Computed values

When LuYO₂F₂ in R3m, #160 is calculated with DFT (PBEsol), the lattice constant a is 3.742 Å and the lattice constant c is 18.68 Å. When a nanosheet of ordered Hf₀.₇₅Zr₀.₂₅Se₂ in P3̄m1, #164 (2 layers thick) is calculated with r²SCAN+rVV10, the ionization potential is 5.8 eV. We ran DFT (PBEsol) on Ta substituting for Ti in antiperovskite Ti3InC in Pm-3m (4.17% Ta) and found that its lattice constant a is 4.204 Å, its mean distance from the doped site to its 2 nearest neighbours is 2.149 Å and its change in volume per atom is 0.304 %. When the point defect Co_Ni (6-fold site) in Ni₃S₄ (trinickel tetrasulfide) in I4₁/amd, #141 (substituted fraction x = 1/12) is calculated with DFT (PBEsol), the density of states within about 0.4 eV of the Fermi level is 0.555 states/eV per atom.